First-principles data

## TlAu2Sb (space group R-3m)
DFT (PBEsol) results
volume per atom: 23 A^3/atom

## Cs₂H₄AsP (space group No. 44)
DFT-LDA results
electron band mass: 0.49 m₀